{"formula": "CoRhIrPt", "sg": "P4mm", "xc": "DFT (r2SCAN)", "Co-site V_zz [×10²¹ V/m²]": -2.30, "unsigned quadrupole coupling constant (QCC) of Co [MHz]": 23.4, "highest-frequency Co NQR line [MHz]": 5.02, "Ir-site V_zz [×10²¹ V/m²]": 3.16, "EFG asymmetry parameter η at the Ir site": 0.00}
{"formula": "KAuCl₄", "sg": "P2₁/c", "case": "negative charge carriers (e⁻)", "xc": "HSE06 + SOC", "thermoelectric power at 600 K and a carrier density of 1e+21 cm⁻³ [μV/K]": -90}
{"formula": "VCo6Al5", "sg": "Cmmm", "xc": "r2SCAN + SOC", "magnetocrystalline anisotropy constant [MJ/m³]": 0.057, "magneto-crystalline anisotropy energy E_MCA [meV per magnetic atom]": 0.0082}
{"formula": "CrSCl", "sg": "Pmmn", "xc": "r2SCAN+rVV10 shifted to the HSE06 gap", "direct optical absorption coefficient α at λ = 589 nm [per μm]": 7.2}